First-principles data

r2SCAN+rVV10 gives a surface Ga atom (bonded to 3 N, and to C of the adsorbate; 0.2 Å above the adsorbate-free surface's top heavy atom) beside reacted InMe3 (split into CH3In (on Ga and N), CH3 (on N) and CH3 (on Ga)) on bare GaN (10-10) substrate (coverage 1.01 per nm²) (remark: other products may be lower) a shortest bond length Ga-N of 1.89 Å, a longest bond length Ga-N of 2.02 Å and a bond length Ga-C (to the adsorbate) of 1.98 Å.

harmonic transition-state theory on r2SCAN+rVV10//rev-vdW-DF2 gives the elementary step *HCN → *CN + *H on the Si/Ti-terminated (131) facet of TiSi2 (C54 structure, a < b < c) (remark: the same calculation in rev-vdW-DF2 missed its lab check on barriers) a log10 of the backward rate constant in s⁻¹ (300 °C, per site at unit coverages) of 8.1 and a log10 of the reaction probability per collision from the gas (300 °C) of 0.0.